r2SCAN on r2SCAN+rVV10 geometries predicts that an S atom (in F4S, which has no bond to the surface; bonded to 4 F) of reacted SF6 (split into F4S (with no bond to the surface) and 2 × F (on Si)) on Si0.5Ge0.5(100) slab with one Si-bound OH and one Ge-bound H per dimer, alternating between the two sides of the row (surface concentration Γ = 0.82 nm⁻²) (remark: one random arrangement of the alloy; other products may be lower; less sure, as electrons probably drifted into a level that the hole pulls down; a charge-transfer final state, so the main line may lie higher) has a final-state partial charge on S from Bader analysis, including the charge of the core hole of 1.98 e and an increase in the adsorbate's Bader electron population with the core hole (an overestimate of the charge transfer) of 0.70. r2SCAN on r2SCAN+rVV10 geometries predicts that an S atom (in a molecule with no bond to the surface; bonded to 3 O and C; accepting an H bond from O) of intact adsorbed MeSO3H on Si(100)(2×1) with 0.5 ML OH and 0.5 ML H paired on each dimer, with OH confined to one side of the row (surface concentration Γ = 0.85 nm⁻²) (remark: the surface is metastable, as it has a lower form; at best metastable, as a reacted form is lower) has a Bader effective charge of sulfur in the ground state of 3.19 e, a final-state partial charge on S from Bader analysis, including the charge of the core hole of 2.32 e and an increase in the adsorbate's Bader electron population with the core hole (an overestimate of the charge transfer) of 0.12.